Simulation summary

the reaction C2H5* → CH3* + CH2* on Al-terminated RuAl(100) by harmonic transition-state theory on rev-vdW-DF2 (remark: this method missed its lab check on barriers) -> log10 k_f(200 °C) in s⁻¹ -10.3, log10 k_f(300 °C) in s⁻¹ -6.1, log10 k_f(400 °C) in s⁻¹ -3.2, log10 of the backward rate constant in site⁻¹ s⁻¹ at 300 °C and unit coverages -3.6
the gas-phase reaction Al(dmap)I2 → Al(CH3)I2 + CH3N(CH3)CH2CHO, dmap: 1-dimethylamino-2-propoxide by transition-state theory on CCSD(T)//PBE0-D3(BJ) with Lindemann falloff (remark: the same calculation in ωB97M-V missed its lab check on main-group rates; the saddle lies below the separated products) -> log10 of the rate constant in s⁻¹ at 300 °C in 100 Pa of N2 -13.4